DFT results

hybrid DFT (HSE06) run on Ag2Cu2TiTe4 (I-42m) (remark: without LO-TO splitting) finished: highest phonon wavenumber at q = 0 (without LO–TO splitting) = 277 cm-1
PET-OMAD-S (machine-learned potential) run on SrZnInGa2 (Imm2) (remark: without LO-TO splitting) finished: highest phonon wavenumber at q = 0 (without LO–TO splitting) = 220 cm-1